DFT results

The (01-12) surface of Ba4Ir2O9 (P-3m1) was studied in RPBE, where its energy of hydrogen adsorption with the revised Perdew–Burke–Ernzerhof (RPBE) functional equals -0.90 eV.
The (0001) surface of Nb2Ni3Ga (P63/mmc) was studied in RPBE, where its energy of hydrogen adsorption with the revised Perdew–Burke–Ernzerhof (RPBE) functional equals -0.49 eV.
Within RPBE, Pd5TlAs (palladium thallium arsenide) (P4/mmm) (remark: −0.25 eV on another face) is found to have an energy of hydrogen adsorption with the revised Perdew–Burke–Ernzerhof (RPBE) functional of -0.46 eV.
Within RPBE, the intermetallic CaNi(0001) surface (R-3m) is found to have an energy of hydrogen adsorption with the revised Perdew–Burke–Ernzerhof (RPBE) functional of -0.463 eV, a ΔE_CO* (RPBE) of -0.39 eV and a DFT-RPBE adsorption energy of atomic hydrogen minus that of CO of -0.08 eV.
The (103) surface plane of ScTi2N2 (scandium titanium nitride) (Immm) was studied in RPBE, where its energy of hydrogen adsorption with the revised Perdew–Burke–Ernzerhof (RPBE) functional equals -0.74 eV, its ΔE_OH* (RPBE) equals -1.875 eV and its DFT-RPBE adsorption energy of atomic hydrogen minus that of OH equals 1.14 eV.
the antiperovskite Sc3InN(100) surface (slab: large) was studied in RPBE, where its energy of hydrogen adsorption with the revised Perdew–Burke–Ernzerhof (RPBE) functional equals -0.75 eV, its energy of nitrogen adsorption with the revised Perdew–Burke–Ernzerhof (RPBE) functional equals -2.97 eV and its RPBE adsorption energy difference E_ads(H) − E_ads(N) equals 2.224 eV.
the cubic Laves phase LaRu2(111) surface was studied in RPBE, where its energy of hydrogen adsorption with the revised Perdew–Burke–Ernzerhof (RPBE) functional equals -0.61 eV, its energy of nitrogen adsorption with the revised Perdew–Burke–Ernzerhof (RPBE) functional equals -1.02 eV and its RPBE adsorption energy difference E_ads(H) − E_ads(N) equals 0.416 eV.
The (001) surface of Ti2CuSb3 (P-4m2) (slab: large) was studied in RPBE, where its energy of hydrogen adsorption with the revised Perdew–Burke–Ernzerhof (RPBE) functional equals -0.08 eV.
Within RPBE, the (0001) surface of ZrB (R-3m) is found to have an energy of hydrogen adsorption with the revised Perdew–Burke–Ernzerhof (RPBE) functional of -1.059 eV, a ΔE_CO* (RPBE) of -2.37 eV and a DFT-RPBE adsorption energy of atomic hydrogen minus that of CO of 1.31 eV.
Within RPBE, the intermetallic Fe2CoAl4(110) surface (I4/mmm) (slab: large) is found to have an energy of hydrogen adsorption with the revised Perdew–Burke–Ernzerhof (RPBE) functional of -0.64 eV, a ΔE_CH3* (RPBE) of 0.47 eV and a DFT-RPBE adsorption energy of atomic hydrogen minus that of CH3 of -1.11 eV.
Within RPBE, the (10-10) surface plane of TbRu3B2 (terbium ruthenium boride) (P6/mmm) is found to have an energy of hydrogen adsorption with the revised Perdew–Burke–Ernzerhof (RPBE) functional of -0.85 eV, an energy of nitrogen adsorption with the revised Perdew–Burke–Ernzerhof (RPBE) functional of -1.31 eV and a RPBE adsorption energy difference E_ads(H) − E_ads(N) of 0.46 eV.
Within RPBE, the (10-12) surface of Zr4Zn3 (P6/mmm) is found to have an energy of hydrogen adsorption with the revised Perdew–Burke–Ernzerhof (RPBE) functional of -1.02 eV.
Within RPBE, the (001) surface plane of LaMn6Ge6 (lanthanum manganese germanide) (Cmmm) is found to have an energy of hydrogen adsorption with the revised Perdew–Burke–Ernzerhof (RPBE) functional of -0.44 eV, an energy of nitrogen adsorption with the revised Perdew–Burke–Ernzerhof (RPBE) functional of -0.79 eV and a RPBE adsorption energy difference E_ads(H) − E_ads(N) of 0.35 eV.
Within RPBE, the (111) surface of TbNiB4 (I4/mmm) is found to have an energy of hydrogen adsorption with the revised Perdew–Burke–Ernzerhof (RPBE) functional of -0.67 eV.
the η-Hf3N2(01-15) surface was studied in RPBE, where its energy of hydrogen adsorption with the revised Perdew–Burke–Ernzerhof (RPBE) functional equals -1.22 eV.
The (103) surface plane of CePd2Si2 (cerium palladium silicide) (I4/mmm) was studied in RPBE, where its energy of hydrogen adsorption with the revised Perdew–Burke–Ernzerhof (RPBE) functional equals -0.30 eV, its energy of sulfur adsorption with the revised Perdew–Burke–Ernzerhof (RPBE) functional equals -2.134 eV and its RPBE adsorption energy difference E_ads(H) − E_ads(S) equals 1.84 eV.
The (100) surface plane of Zr4N3 (zirconium nitride) (C2/m) (slab: large) was studied in RPBE, where its energy of hydrogen adsorption with the revised Perdew–Burke–Ernzerhof (RPBE) functional equals -1.288 eV.
Within RPBE, the intermetallic Ni3Sn4(001) surface (C2/m) is found to have an energy of hydrogen adsorption with the revised Perdew–Burke–Ernzerhof (RPBE) functional of -0.01 eV, a ΔE_OH* (RPBE) of 0.13 eV and a DFT-RPBE adsorption energy of atomic hydrogen minus that of OH of -0.14 eV.
Within RPBE, the intermetallic Sr2NiRh3(0001) surface (R-3m) is found to have an energy of hydrogen adsorption with the revised Perdew–Burke–Ernzerhof (RPBE) functional of -0.66 eV, a ΔE_OH* (RPBE) of -1.24 eV and a DFT-RPBE adsorption energy of atomic hydrogen minus that of OH of 0.58 eV.
Within RPBE, the (0001) surface of MoRu3 (P63/mmc) is found to have an energy of hydrogen adsorption with the revised Perdew–Burke–Ernzerhof (RPBE) functional of -0.558 eV, a ΔE_CO* (RPBE) of -1.69 eV and a DFT-RPBE adsorption energy of atomic hydrogen minus that of CO of 1.13 eV.
the intermetallic SrScNi(010) surface (Cmcm) was studied in RPBE, where its energy of hydrogen adsorption with the revised Perdew–Burke–Ernzerhof (RPBE) functional equals -0.60 eV, its ΔE_CH3* (RPBE) equals 0.40 eV and its DFT-RPBE adsorption energy of atomic hydrogen minus that of CH3 equals -1.00 eV.
Within RPBE, the intermetallic GdRhIn2(010) surface (Cmcm) is found to have an energy of hydrogen adsorption with the revised Perdew–Burke–Ernzerhof (RPBE) functional of -0.01 eV, a ΔE_CH3* (RPBE) of 0.86 eV and a DFT-RPBE adsorption energy of atomic hydrogen minus that of CH3 of -0.87 eV.
The (111) surface of Co7Pt (Fm-3m) (slab: large) was studied in RPBE, where its energy of hydrogen adsorption with the revised Perdew–Burke–Ernzerhof (RPBE) functional equals -0.52 eV, its energy of sulfur adsorption with the revised Perdew–Burke–Ernzerhof (RPBE) functional equals -1.861 eV and its RPBE adsorption energy difference E_ads(H) − E_ads(S) equals 1.34 eV.
Within RPBE, the (101) surface plane of TiCoSi (titanium cobalt silicide) (Pnma) is found to have an energy of hydrogen adsorption with the revised Perdew–Burke–Ernzerhof (RPBE) functional of -0.87 eV.
The (0001) surface plane of Co3GaGe2 (cobalt gallium germanide) (P6/mmm) was studied in RPBE, where its energy of hydrogen adsorption with the revised Perdew–Burke–Ernzerhof (RPBE) functional equals -0.508 eV, its ΔE_CO* (RPBE) equals -1.54 eV and its DFT-RPBE adsorption energy of atomic hydrogen minus that of CO equals 1.03 eV.
Within RPBE, the intermetallic SmMgIn(11-21) surface (P-62m) is found to have an energy of hydrogen adsorption with the revised Perdew–Burke–Ernzerhof (RPBE) functional of -0.72 eV.
Within RPBE, the Ta2BS(0001) surface (P63/mmc) is found to have an energy of hydrogen adsorption with the revised Perdew–Burke–Ernzerhof (RPBE) functional of -0.90 eV, an energy of nitrogen adsorption with the revised Perdew–Burke–Ernzerhof (RPBE) functional of -1.23 eV and a RPBE adsorption energy difference E_ads(H) − E_ads(N) of 0.33 eV.
Within RPBE, YZr2N3 (yttrium zirconium nitride) (I4/mmm) is found to have an energy of hydrogen adsorption with the revised Perdew–Burke–Ernzerhof (RPBE) functional of -0.13 eV.
the intermetallic KIn2Bi3(101) surface (P-421m) was studied in RPBE (remark: relaxed again to a volume 11% larger than its try's), where its energy of hydrogen adsorption with the revised Perdew–Burke–Ernzerhof (RPBE) functional equals -0.01 eV, its ΔE_OH* (RPBE) equals -0.22 eV and its DFT-RPBE adsorption energy of atomic hydrogen minus that of OH equals 0.21 eV.
the La3AgGeS7(10-10) surface (P63) was studied in RPBE, where its energy of hydrogen adsorption with the revised Perdew–Burke–Ernzerhof (RPBE) functional equals 0.43 eV.
Within RPBE, intermetallic Hf4TaRu5 (P4/mmm) is found to have an energy of hydrogen adsorption with the revised Perdew–Burke–Ernzerhof (RPBE) functional of -0.86 eV, a ΔE_OH* (RPBE) of -1.579 eV and a DFT-RPBE adsorption energy of atomic hydrogen minus that of OH of 0.71 eV.
the intermetallic Mg3NiGa3(20-1) surface (C2/m) was studied in RPBE, where its energy of hydrogen adsorption with the revised Perdew–Burke–Ernzerhof (RPBE) functional equals 0.05 eV, its energy of sulfur adsorption with the revised Perdew–Burke–Ernzerhof (RPBE) functional equals -1.68 eV and its RPBE adsorption energy difference E_ads(H) − E_ads(S) equals 1.73 eV.